First-principles data

Sr2ThH8 (Immm) / r²SCAN / E(VB) − E(VB−1): 0.43 eV
Rb3Pm2HoTe6 (C2/m) / r2SCAN+rVV10 / E(VB) − E(VB−1): 0.00 eV
ScSbO4 (I41md) / r²SCAN / E(VB) − E(VB−1): 0.35 eV
α-Bi2B8O15 / r²SCAN / E(VB) − E(VB−1): 0.00 eV
(H3O)C2O2Cl2F·5H2O (P-1) / r2SCAN+rVV10 / E(VB) − E(VB−1): 0.00 eV
Ba5P4 (Pnma) / r2SCAN+rVV10 / E(VB) − E(VB−1): 0.00 eV
AgGa5S8 (P-42m) / r²SCAN / E(VB) − E(VB−1): 0.00 eV
CsLaIn2Cl6 (R3) / r2SCAN+rVV10 / E(VB) − E(VB−1): 0.24 eV
SrZrN2 (I41/amd) / r²SCAN / E(VB) − E(VB−1): 0.00 eV
ScNb3S6 (P6322) / r²SCAN / E(VB) − E(VB−1): 0.34 eV
Zr2ON2 (Pnma) / r²SCAN / E(VB) − E(VB−1): 0.38 eV
RbPdAsS4 (I4/mcm) / r2SCAN+rVV10 / E(VB) − E(VB−1): 0.14 eV
RbTlS3 (P21) / r2SCAN+rVV10 / E(VB) − E(VB−1): 0.00 eV
C20H16N2O2 (P-1) / r2SCAN+rVV10 / E(VB) − E(VB−1): 0.24 eV
K3Pm2SmO6 (C2/m) / r²SCAN / E(VB) − E(VB−1): 0.00 eV
K4TlBr5 (Immm) / r2SCAN+rVV10 / E(VB) − E(VB−1): 1.07 eV